Sc4SiS2(023) surface (space group Cmcm) by r2SCAN+rVV10 => work function 3.22 eV
YHf2B6(11-26) surface (space group P6/mmm) by PBEsol => work function 3.64 eV
B20 RhSi(210) surface (space group P2_13) by r2SCAN => work function 4.91 eV
Ti6PdGaN2(110) surface (space group Fm-3m) by r2SCAN => work function 3.28 eV
Fe5Sn(11-2) surface (space group C2/m) by r2SCAN => work function 4.57 eV
Cu5Au6(112) surface (space group Immm) by r2SCAN => work function 4.82 eV
Zr5RuSb2(100) surface (space group Pbcn) by PBEsol => work function 3.94 eV
LuCoB4(041) surface (space group Pbam), spin-paired calculation by r2SCAN => work function 4.15 eV